Simulation summary

Formula	Symmetry	Theory	Result
orthorhombic Sr2MgSb2	Cmc2_1	r2SCAN+rVV10	nearest neighbours (Mg–Sb) 2.83 Å; nearest neighbours (Sr–Sb) 3.26 Å
tetragonal Sc2MnIr3Si4	P-4m2	DFT-r2SCAN	nearest neighbours (Ir–Si) 2.35 Å; nearest neighbours (Mn–Si) 2.43 Å; nearest neighbours (Sc–Si) 2.94 Å
rhombohedral Ca3Ni8Zn	R3m	DFT-r2SCAN	nearest neighbours (Ni–Ni) 2.41 Å; nearest neighbours (Ca–Ni) 2.77 Å; nearest neighbours (Ni–Zn) 2.78 Å
monoclinic EuPS3	P2_1/c	DFT-r2SCAN	nearest neighbours (P–S) 2.02 Å; nearest neighbours (Eu–S) 3.01 Å
monoclinic CsCO2N6	P2_1/c	DFT-r2SCAN	nearest neighbours (O–N) 1.24 Å; nearest neighbours (N–N) 1.29 Å; nearest neighbours (C–N) 1.33 Å; nearest neighbours (Cs–O) 3.09 Å
monoclinic Ta2VC3	C2/m	DFT-r2SCAN	nearest neighbours (V–C) 2.17 Å; nearest neighbours (Ta–C) 2.18 Å
BaMg7Zn5	Imm2	DFT-r2SCAN	nearest neighbours (Zn–Zn) 2.71 Å; nearest neighbours (Mg–Zn) 2.83 Å; nearest neighbours (Mg–Mg) 2.89 Å; nearest neighbours (Ba–Mg) 3.42 Å
orthorhombic Sr2Pt6SbAs	Pmmn	DFT-r2SCAN	nearest neighbours (Pt–As) 2.44 Å; nearest neighbours (Pt–Sb) 2.58 Å; nearest neighbours (Sr–Pt) 3.17 Å
orthorhombic Zr2ZnIn3	Cmmm	DFT-r2SCAN	nearest neighbours (Zr–In) 2.99 Å; nearest neighbours (In–In) 3.02 Å; nearest neighbours (Zr–Zn) 3.02 Å
monoclinic stannous fluoride (SnF2)	C2/m	r2SCAN+rVV10	nearest neighbours (Sn–F) 2.09 Å
Na3PdBr6	R-3	r2SCAN+rVV10	nearest neighbours (Pd–Br) 2.54 Å; nearest neighbours (Na–Br) 2.90 Å
rhombohedral YAlS3	R-3	DFT-r2SCAN	nearest neighbours (Al–S) 2.42 Å; nearest neighbours (Y–S) 2.68 Å
AgIO4	I41/a	DFT-r2SCAN	nearest neighbours (I–O) 1.79 Å; nearest neighbours (Ag–O) 2.54 Å
monoclinic YTi2Pd8	C2/m	DFT-r2SCAN	nearest neighbours (Ti–Pd) 2.63 Å; nearest neighbours (Y–Pd) 2.83 Å
Fe8GaGe2	Immm	DFT-r2SCAN	nearest neighbours (Fe–Ge) 2.46 Å; nearest neighbours (Fe–Fe) 2.52 Å; nearest neighbours (Fe–Ga) 2.53 Å
tetragonal ScZrAu2	P4/mmm	DFT-r2SCAN	nearest neighbours (Sc–Au) 2.95 Å; nearest neighbours (Zr–Au) 2.95 Å
tetragonal La7Co4InGe12	P4/m	DFT-r2SCAN	nearest neighbours (Co–Ge) 2.41 Å; nearest neighbours (La–Ge) 3.07 Å; nearest neighbours (In–Ge) 3.13 Å
In2PoSe2	I41md	r2SCAN+rVV10	nearest neighbours (In–Se) 2.60 Å; nearest neighbours (In–Po) 2.83 Å
monoclinic Pd2Br6Cl	C2/c	r2SCAN+rVV10	nearest neighbours (Pd–Br) 2.45 Å; nearest neighbours (Br–Cl) 2.60 Å
AmZrO3	Pnma	DFT-r2SCAN	nearest neighbours (Zr–O) 2.12 Å; nearest neighbours (Am–O) 2.47 Å
V2Cr2Mn	Cmcm	DFT-r2SCAN	nearest neighbours (V–Cr) 2.54 Å; nearest neighbours (Cr–Cr) 2.55 Å; nearest neighbours (V–Mn) 2.55 Å
orthorhombic Mg4In2Ga	Immm	DFT-r2SCAN	nearest neighbours (Mg–Ga) 2.82 Å; nearest neighbours (Mg–In) 3.08 Å
Li2BeSiSe4	I-4	DFT-r2SCAN	nearest neighbours (Be–Se) 2.24 Å; nearest neighbours (Si–Se) 2.28 Å; nearest neighbours (Li–Se) 2.54 Å
orthorhombic Zr3Ir2PdZnIn2	Amm2	DFT-r2SCAN	nearest neighbours (Pd–Zn) 2.55 Å; nearest neighbours (Pd–In) 2.68 Å; nearest neighbours (Ir–Zn) 2.71 Å; nearest neighbours (Zr–Ir) 2.77 Å
Sc3Mg2Ag3	Immm	DFT-r2SCAN	nearest neighbours (Mg–Ag) 2.82 Å; nearest neighbours (Sc–Ag) 2.92 Å
orthorhombic GaGeBr3	Cmcm	r2SCAN+rVV10	nearest neighbours (Ge–Br) 2.78 Å; nearest neighbours (Ga–Br) 3.04 Å
tetragonal CoPt9Cu2	P4/mmm	DFT-r2SCAN	nearest neighbours (Co–Pt) 2.73 Å; nearest neighbours (Pt–Cu) 2.73 Å; nearest neighbours (Pt–Pt) 2.73 Å
monoclinic Ca2Fe2P2N	C2/m	DFT-r2SCAN	nearest neighbours (Fe–N) 1.84 Å; nearest neighbours (Fe–P) 2.30 Å; nearest neighbours (Ca–N) 2.55 Å
monoclinic C7H6AgI2NS	P2_1/c	r2SCAN+rVV10	nearest neighbours (Ag–I) 2.82 Å
orthorhombic ThRuHg	Cmcm	DFT-r2SCAN	nearest neighbours (Ru–Hg) 2.78 Å; nearest neighbours (Th–Ru) 2.79 Å
Sc2O2Te	P63/mmc	DFT-r2SCAN	nearest neighbours (Sc–O) 2.10 Å; nearest neighbours (Sc–Te) 2.99 Å
triclinic C5H5AuClNO	P-1	r2SCAN+rVV10	nearest neighbours (N–H) 1.01 Å; nearest neighbours (H–C) 1.08 Å; nearest neighbours (N–C) 1.31 Å; nearest neighbours (C–O) 1.34 Å; nearest neighbours (C–C) 1.36 Å; nearest neighbours (Au–C) 1.97 Å